When Cl3K2Rb in No. 164 is calculated with mBEEF, the volume is 33.5 Å³/atom. We ran r²SCAN on Br2Cl4Rb2Ti in No. 139 (+0.8% biaxial strain in the (001) plane) and found that its volume is 29.8 Å³/atom. When Hf2V in No. 129 is calculated with r²SCAN, the volume is 19.3 Å³/atom. We ran PET-MAD-S 1.6+D3(BJ) (machine-learned potential) on AlN3Sc2 in No. 139 (at 3 GPa) and found that its volume is 10.1 Å³/atom. We ran LDA on MgN2Ta in No. 141 and found that its volume is 9.9 Å³/atom. When RuSc2Sn in No. 123 is calculated with GGA-PBEsol, the volume is 19.2 Å³/atom. When CaGe in No. 63 (-1.5% biaxial strain in the (001) plane) is calculated with GGA-PBEsol, the volume is 23.5 Å³/atom. We ran HSE on stannite copper manganese tin selenide in No. 121 (+2% biaxial strain in the (001) plane) and found that its volume is 24.5 Å³/atom.